Computed values

Task: estimate the rVV10 result for Ag4AuCaMg (space group #119).
Answer: mean density of states in a window of roughly ±0.4 eV centred on E_F 0.389 states/eV per atom

Q: What does HSE give for tantalum replacing zirconium (Ta_Zr) (site 1 of 2) in Al2Ir2NiZnZr3 (space group #8) (1 out of 9)?
A: The mean density of states in a window of roughly ±0.4 eV centred on E_F is 0.418 states/eV per atom.

Task: estimate the rev-vdW-DF2 result for HfPt2S12Ta2Ti (space group #1) (remark: doubtful: it relaxed to a cell whose proportions differ from the given one's by over 8%).
Answer: mean density of states in a window of roughly ±0.4 eV centred on E_F 0.383 states/eV per atom and alloy formation enthalpy from the Cm parent compounds HfTaPtS6 and TiTaPtS6 -3.989 meV atom⁻¹

Task: estimate the rVV10 result for Ru substituting for Nb in 2H-NbSe2 (space group P63/mmc) (1 in 8) (remark: doubtful: the average over energy may be far from the value at the Fermi level itself, and can even change the other way).
Answer: mean density of states in a window of roughly ±0.4 eV centred on E_F 0.475 states/eV per atom

Task: estimate the r²SCAN result for lithium replacing tin (Li_Sn) in SnTa3 (space group #223) (1 out of 8).
Answer: mean density of states in a window of roughly ±0.4 eV centred on E_F 1.011 states/eV per atom

Task: estimate the rev-vdW-DF2 result for TiRh4Zn2Ge (space group P4/mmm).
Answer: mean density of states in a window of roughly ±0.4 eV centred on E_F 0.346 states/eV per atom

Q: What does HSE give for a neutral copper-on-palladium antisite defect (Cu_Pd) (site 2 of 2) in Cu3Pd3Sn2 (space group #25) (cell size N_atoms = 32)?
A: The mean density of states in a window of roughly ±0.4 eV centred on E_F is 0.274 states/eV per atom.

Q: What does TM give for MoS2Se2V (space group #6)?
A: The mean density of states in a window of roughly ±0.4 eV centred on E_F is 0.216 states/eV per atom, the degree of spin polarisation around E_F is -15.17 % and the maximum atom-resolved spin moment is 0.873 Bohr magnetons.

Q: What does GGA-PBEsol give for a neutral missing rhodium atom (V_Rh) in GaHfRh2 (space group #139) (cell size N_atoms = 32)?
A: The mean density of states in a window of roughly ±0.4 eV centred on E_F is 0.359 states/eV per atom.

Task: estimate the GGA-PBEsol result for lead replacing magnesium (Pb_Mg) in GeMg2SiSr2 (space group #99) (1 out of 8).
Answer: mean density of states in a window of roughly ±0.4 eV centred on E_F 0.318 states/eV per atom

Q: What does HSE give for Co7Ge8Ir (space group #146)?
A: The mean density of states in a window of roughly ±0.4 eV centred on E_F is 0.287 states/eV per atom.

Task: estimate the r²SCAN result for RbBi2 (space group Fd-3m) (remark: doubtful: the k-mesh, or the interpolation on it, may be too coarse).
Answer: mean density of states in a window of roughly ±0.4 eV centred on E_F 0.331 states/eV per atom